Simulation summary

Compound  Symmetry  System  Method  Remark  Result
amorphous oxide with a metal composition of In:Ga:Zn = 1:1:4  -  H atom (neighbours Zn at 1.60 Å (which has 2 O), Zn at 1.71 Å (4 O); nearest O at 2.57 and 2.73 Å) at an O vacancy with one H 3.0 Å away (charge -1; as H on metal; the missing O was bonded to 1 In and 2 Zn; the metals nearest to the vacant site are In at 1.5 Å, Zn at 1.7 Å, Zn at 2.6 Å, Ga at 3.1 Å and Zn at 3.1 Å)  HSE06 on r2SCAN geometries  such values missed their lab check, which had only other elements; a learned potential made the glass; metals trap two of the electrons, and in HSE06 such forms are almost never as stable as charge +1  C_Q(²H) 0.077 MHz; EFG asymmetry parameter η 0.31
F-covered Ag(111) at a coverage of 1.2 F atoms/nm², starting from the clean surface  -  removal of one surface atom as Ag(g), A = 0.86 nm² per surface cell  rev-vdW-DF2//r2SCAN+rVV10  not checked against measurements; an upper bound  E_removal (easiest site found, any ligands from the surface) 3.27 eV
hydroxylated tetragonal SrTiO3(001), SrO-ended, with 3.3 OH that bridge two Sr and 3.3 lattice OH per nm²  -  band of the bend of OH bonded to two Sr (mixed with the Ti-O stretch of OH bonded to two Sr and Ti; skeletal bend at OH bonded to two Sr and Ti; 5 modes per cell), A_cell = 1.2 nm²  rev-vdW-DF2  such values missed their lab check in r2SCAN+rVV10; the real surface's full reconstruction is left out  intensity-weighted mean harmonic frequency 471 cm^-1
ordered GeSe0.75S0.25  P-1  H on the Se site (H_Se), chemically ordered alloy, 2i site, 3 Ge neighbors, mean bond length 2.57 Å  HSE06 hybrid DFT  this method missed its lab check  (+/−) charge transition level above the VBM 0.63 eV; (+/−) charge transition level below the CBM 0.84 eV
4H-SiC  -  Si–O complex (Si_C–O_C), 4H polytype, charge +1, spin 1/2, on the hexagonal site of C and the quasi-cubic site of C, about Cs symmetry, nucleus: Si with 4 C at 1.88 to 1.89 Å, 2.94 Å from the atom with the most spin  PBEsol on HSE06 geometries  this charge is never the stable one  Voronoi spin population of the atom 0.028 electrons
amorphous HfO2 with 6.7 F per nm²  -  surface Hf atom (bonded to 6 O, and to F of the adsorbate; 3.8 Å below the adsorbate-free surface's top heavy atom; one of 2 alike) beside reacted NF3 (split into NO (with O from the slab, with no bond to the surface) and 3 × F (on Hf)), coverage 0.84 per nm²  HSE06 ΔSCF on r2SCAN+rVV10 geometries  its lab check passed, but had no case like this; one small patch, and a learned potential made the glass; the surface is metastable, as it has a lower form; other products may be lower; less sure for a transition metal in a compound  Hf 4f7/2 core-level shift with respect to the substrate line 0.60 eV
bare TiN(100)  -  one impact of a neutral 5 eV O atom, incident along the normal, aimed at a point 0.1 Å from the highest Ti atom, on a line that passes 0.10 Å from Ti 0.2 Å below the top and 0.10 Å from N 2.2 Å below the top, slab at 0 K  r2SCAN molecular dynamics  the total energy wasn't well conserved; one trajectory, not a mean  kinetic energy of all atoms neither sputtered nor reflected at the end of the run (104 fs) 0.82 eV; increase in potential energy at the end of the 104 fs run 1.55 eV; dissipated energy E_diss from damping that mimics the surrounding solid (end of run, 104 fs) 0.10 eV
HfZrO4  P21  interstitial Co, an ordered alloy  DD-RSH-CAM  this charge state isn't settled  r_min(Co–O), charge state q = -2 1.99 angstrom; r_min(Co–O), charge state q = -3 1.98 angstrom
indium gallium oxide (amorphous, 1 In per 2 Ga)  -  O atom (bonded to 3 Ga; 3.34 Å from the defect) at an O vacancy (charge +2; the missing O was bonded to 3 Ga; nearest metals Ga at 1.9 Å, Ga at 2.2 Å, Ga at 2.6 Å, In at 2.8 Å and Ga at 3.1 Å)  r2SCAN meta-GGA  not checked against measurements; a learned potential made the glass; includes a lasting rearrangement of the glass; without the cell's charged background, about 0.2 eV higher per unit of positive charge; with the core hole its sign may differ  initial-state ΔBE(O 1s) vs. the O mean in the defect-free film -0.08 eV; initial-state O 1s core-level shift (CLS) from the same atom's binding energy in the pristine structure -0.45 eV
hydroxylated α-Al2O3(1-102) surface, 4.1 terminal OH groups and 4.1 bridging OH groups per nm²  -  ordered monolayer of the aminosilane C8H21NSi (O-H* + R-SiMe2(NMe2) → O-SiMe2R* + HNMe2, R = butyl), 2.74 × 10¹⁴ molecules/cm², 2 per cell  optB88-vdW on rev-vdW-DF2 geometries  not checked against measurements  reaction energy per molecule relative to the uncoated surface and gas-phase molecules (negative = favorable) -1.31 eV
pristine bixbyite-type In2O3(111)  -  Ti atom (in Cl3Ti; bonded to 3 Cl, and to 3 O of the surface) of reacted TiCl4 (split into Cl3Ti (on In and O) and Cl (on In)), surface concentration Γ = 0.56 nm⁻²  PBEsol ΔSCF on r2SCAN+rVV10 geometries  its lab check passed, but had no case like this; its calibration, in a metal, may not carry over; other products may be lower; less sure, as electrons probably drifted into a level that the hole pulls down; less sure for a transition metal in a compound  E_B(Ti 2p3/2) (adsorbate-free surface E_vac = 0, calibrated to one experimental line) 462.62 eV
beta-Si3N4  -  O–P complex (O_i–P_Si), Cs geometry, charge q = 0  RPBE at r2SCAN's lattice  -  length of the defect's O-P bond 1.502 angstrom
(0001) slab in vacuum with 7 cation layers cleaved from bulk wurtzite AlN (space group P6_3mc)  -  2×2 cell, 3 pairs of OH⁻ (+ face) and H⁺ (− face), 1 Al → Y per 33 Å² cell, dopants mid-film in the middle layers  LDA on r2SCAN+rVV10 geometries  not checked against measurements; sensitive to the arrangement of H; its sign can depend on which middle layer the dopants took  change in the vacuum level difference across the slab relative to the undoped slab (positively polarised face minus negatively polarised face) -0.17 eV
GaSb  -  vacancy–Si complex (V_Sb–Si_Sb), ground-state configuration in each charge state  r2SCAN meta-GGA  not checked against measurements  charge-state +2 relaxation volume, Fermi level pinned to the valence band edge 13.3 Å³; relaxation volume ΔV_rel of the +2 charge state, Fermi energy at the conduction band edge 58.5 Å³; minimum dE_f/dε over defect orientations for biaxial tensile strain in the (001) plane, q = +2, E_F at the VBM -56 meV/%; maximum dE_f/dε over defect orientations for biaxial tensile strain in the (001) plane, q = +2, E_F at the VBM -49 meV/%; lowest slope of formation energy vs. tensile strain among defect orientations, uniaxial stress along [110], charge +2, Fermi level at the valence band maximum -31 meV/%; formation energy change per unit tensile strain under [110] uniaxial stress, highest value over orientations, q = +2, E_F at the valence band maximum -23 meV/%
a Ga dangling bond (backed by three N) with Zn in place of the Ga near the interface of Al2O3 on Al0.25Ga0.75N(0001)  -  0.8 Å into the Al0.25Ga0.75N from interface 1, the Ga face, (0001), of Al0.25Ga0.75N against Al2O3  HISS  one site in one model; a hybrid's energy for a metal is a doubtful reference; not checked against measurements  passivation reaction energy (negative if exothermic) exchanging atoms with hcp Zn and α-Ga (Fermi level at mid-gap of Al0.25Ga0.75N) 0.41 eV
near-interface arsenic dangling bond (backed by two gallium atoms and one aluminum atom) in a stack of Al2O3 on arsenic-terminated GaAs(001)  -  1.0 Å into the GaAs from interface 2, the lower As-terminated (001) face of GaAs against Al2O3, total charge 0, reaction: As• + NH3 → As-NH2 + H  RPBE + transition-state theory with a kT/h prefactor  one path at one site in one model; the released atom ends up bonded, not free; not checked against measurements  log10 of the ZPE-corrected forward rate constant in s⁻¹ at 125 °C -3.2; log10 of the ZPE-corrected forward rate constant in s⁻¹ at 400 °C 3.6
tetragonal (P42/nmc) Hf0.5Zr0.5O2 with S on 1.56% of the anion sites  -  stress-free, one quasi-random Hf16Zr16O63S cell  r2SCAN+rVV10  not checked against measurements  ε_∞ (mean) 4.97
pristine copper (111) substrate  -  surface Cu atom (bonded to 9 Cu, and to Si of the adsorbate; level with the adsorbate-free surface's top heavy atom; one of 2 alike) beside reacted SiH3(OH) (split into H3OSi (on Cu) and H (on Cu)), surface concentration Γ = 1.14 nm⁻²  r2SCAN ΔSCF on r2SCAN+rVV10 geometries  its lab check passed, but had no case like this; other products may be lower  Cu 2p3/2 binding energy (referenced to the Fermi level, calibrated to one measured line) 932.86 eV; Cu 2p3/2 core-level shift with respect to the substrate line 0.06 eV; Cu 2p3/2 XPS shift due to initial-state effects, measured from the substrate's own peak 0.05 eV; ΔBE_final(Cu 2p3/2) vs. substrate peak 0.01 eV
O vacancy filled by one H in amorphous Al-Sn-Zn oxide, Al:Sn:Zn atomic ratio 1:2:4  -  charge state 0, H bonded to two Zn atoms (1.60 and 1.73 Å), closest O 2.68 Å away from H  r2SCAN meta-GGA  a learned potential made the glass  Bader charge of H -0.43 e
Zr migration along the hcp Ru (10-11)[1-210] symmetric tilt GB  -  -  DFT (PBEsol)  the same calculation in r2SCAN missed its lab check  ΔE_seg (reference: most stable solute site in bulk Ru, negative = segregation favored) -0.61 eV
Si–Si bond cleavage by water in the Si cluster model SiF3-SiH2F in the aqueous phase  -  3 additional explicit water molecules, pure water, associative mechanism  PBE0-D3(BJ)/SMD//B3LYP-D4  this method missed its lab check  Gibbs free energy of association of the separated reactants into the reactant complex at 25 °C 4.5 kJ/mol; G_rel of the Si–O bond-forming, H-transfer transition state TS1 (25 °C, zero at separated reactants) 46.8 kJ/mol; ΔG of the adduct intermediate with respect to the separate reactants at 25 °C 0.9 kJ/mol; relative Gibbs energy of TS2 at 25 °C (Si-Si bond cleavage and 3 H transfers, separated reactants = 0) 82.8 kJ/mol; relative Gibbs energy of the post-reaction complex (25 °C, separated reactants as zero) -91.9 kJ/mol
TiSi  Pnma  Fe on the Ti site (Fe_Ti)  r2SCAN meta-GGA  not checked against measurements  solution energy of Fe relative to bulk Fe and bulk Ti 2.37 eV
bare rutile TiO2(110)  -  ordered monolayer of the alcohol C18H38O (R-OH → RO* + H*, R = octadecyl, H* on a surface anion), 3.49 × 10¹⁴ molecules/cm², 2 per cell  rev-vdW-DF2  this kind of calculation missed its lab check; sensitive to the slab's thickness; such tilts were far too large; protons moved, so the layer isn't quite the equation's product  mean tilt angle θ of the tails relative to the surface normal 53.5 deg
activated complex through which GeCl3CH3 and Al(CH3)3 exchange ligands in the gas phase to form GeCl2(CH3)2 and Al(CH3)2Cl  -  singlet-state reaction  ωB97X-D3(BJ)  -  breaking germanium–chlorine bond distance 2.33 angstrom; Mayer bond index of the breaking Ge···Cl bond 0.62; breaking aluminum–carbon bond distance 2.10 angstrom; Mayer bond index of the breaking Al···C bond 0.61; forming Ge–C bond length 2.32 angstrom; Mayer bond order of the forming Ge-C bond 0.53